{"compound": "N on O's site in amorphous InGaZnO4", "method": "HSE06 hybrid DFT", "remark": "a learned potential made the glass; not checked against measurements, and a related check on crystals missed", "standard deviation over sites of the reaction energy of filling the O vacancy (from ½N2, charge 0 when empty and -1 when filled, Fermi level at the conduction band minimum) [eV]": 0.42, "standard deviation over sites of the reaction energy of filling the O vacancy (from ½N2, charge +2 when empty and -1 when filled, Fermi level at the conduction band minimum) [eV]": 0.65}